Calculated properties

CuGeAs2 [I-42d] / r2SCAN / wavelength of the dip in reflectivity: 650 nm / reflectivity at the bottom of the spectral dip: 28 %
K2BiCu3F12 [C2/m] / r2SCAN+U / computed smallest direct band-gap energy E_g,dir: 1.52 eV / computed band gap including spin-orbit coupling: 1.46 eV
Fe2Ni5Pd2 [C2/m] / r2SCAN / logarithmic volume derivative of the magnetic moment: 0.45 / bulk modulus under hydrostatic loading: 198 GPa
Sc4NiZn3 [P4/mmm] / r2SCAN / mean net atomic charge of Sc from Bader analysis: 1.46 e / mean net atomic charge of Ni from Bader analysis: -1.67 e / mean net atomic charge of Zn from Bader analysis: -1.39 e